{"compound": "NaEuS2", "space_group": "R-3m", "method": "r2SCAN meta-GGA", "permittivity at 633 nm (ε1)": 3.3, "permittivity at 633 nm (ε2)": 2.5}